First-principles data

Compound  Symmetry  Functional  Mixing energy relative to AlAs and AlSb in the F-43m structure [meV per atom]
ordered AlSb0.5As0.5  P-4m2  DFT (LDA)  32.33